Ti$_{9}$C$_{4}$ (space group P31m)
functional: DFT-r2SCAN
remark: the magnetic order is undecided
maximum local magnetic moment: 0.18 μ_B
magnetisation μ$_{0M}$: 0.00 T
Fermi-level spin polarization magnitude: 0.00 %
energy advantage of parallel spin alignment over the best alternative arrangement: -1 meV per magnetic atom

F-43m CdSe(110) on F-43m AlSb(110)
functional: r2SCAN+rVV10
work of separation: 1.28 J/m^2
minimum interfacial distance: 2.44 Å
interface dipole barrier: -0.00529 eV

AlNa$_{2}$Si$_{3}$ON$_{5}$ (space group P2$_{1}$)
functional: DFT-r2SCAN
net spin moment: 0.0 μB/atom

SrO (100) (Fm$\bar{3}$m)/SrIn$_{2}$P$_{2}$ (0001) (P6$_{3}$/mmc) stack
functional: r2SCAN+rVV10 with HSE06 band edges
valence-band offset (SrO minus SrIn$_{2}$P$_{2}$): -2.83 eV
conduction-band offset (SrO minus SrIn$_{2}$P$_{2}$): 0.947 eV

W (100) (Im$\bar{3}$m)/PdAs$_{2}$ (100) (Pa$\bar{3}$) junction
functional: r2SCAN+rVV10
work of separation: 3.89 J/m^2
minimum interfacial distance: 2.52 Å
contact potential: -0.508 eV

Sb (0001) (R$\bar{3}$m)/WB (001) (I4$_{1}$/amd) junction
functional: r2SCAN+rVV10
work of separation: 1.42 J/m^2
minimum interfacial distance: 2.35 Å
contact potential: -0.342 eV

PtSr/amorphous Al$_{2}$O$_{3}$ gate stack
functional: r2SCAN with HSE06 band edges
remark: a learned potential made the glass; doubtful
p-type Schottky barrier height: 5.01 eV

D022 vanadium trialuminide
functional: DFT-r2SCAN
mass density: 3.79 g/cc
E$_{hull}$ (compound itself excluded from the hull): -108 meV per atom
cohesion energy: 4.20 eV per atom
electronic density of states at the Fermi level N(E$_{F}$): 0.17 per eV per atom